With r2SCAN meta-GGA, we obtain for the (10-12) facet of ErMg2S3 in No. 164 an E_surf of 0.58 J m-2. With r2SCAN+rVV10, we obtain for the (001) facet of BiIn3Te4 in No. 139 an E_surf of 0.36 J m-2. With r2SCAN+U, we obtain for the (01-2) facet of MnTiGeO5 in No. 2 an E_surf of 0.91 J m-2. Calculations on the (0001) facet of Po3Te2 in No. 166 with r2SCAN+rVV10 yield an E_surf of 0.41 J m-2.